First-principles data

| crystal | space group | system | theory | mean width of the phonons, as a share of their frequency, at 300 K by the Boltzmann equation in a learned potential [%] |
|---|---|---|---|---|
| CdInTeBr | R3m | temperature: 300 | Boltzmann equation in PET-OMat, on a structure that the potential relaxed and DFT didn't | 12.10 |
| K3VO4 | Pnma | temperature: 300 | Boltzmann equation in PET-MAD, on a structure that the potential relaxed and DFT didn't | 12.98 |